Calculated properties

H diffusing outward at the Ru(10-11) surface (weakest-bound of 7 H adatoms per supercell (10.6 atoms/nm²), from its preferred site 2.15 to 4.3 Å below the surface to its preferred subsurface site in the top 2.15 Å, others still adsorbed) was studied in BEEF-vdW on rescaled rev-vdW-DF2 geometries (remark: not checked against measurements), where its effective barrier for the overall process, ZPE not included equals 0.79 eV.

Within HSE06-D3(BJ)//r2SCAN+rVV10 with a CCSD(T) cluster correction, the etch step (*O)3SiF + HCl(g) + H2O(g) → (*O)2SiClF + *OH + H2O(g) (HCl breaking the Si-O back bond, with H2O as the proton's relay) on α-cristobalite SiO2(101) with 4.9 single silanols per nm² (1.63 nm² cell) (remark: r2SCAN+rVV10 missed its lab check on barriers; a better way to the gas may need less; a higher saddle may lie on the way; a proton is already shared or passed in the adsorbed state) is found to have an overall activation energy (maximum energy rise from any state to any later state, desorption included) of 2.05 eV.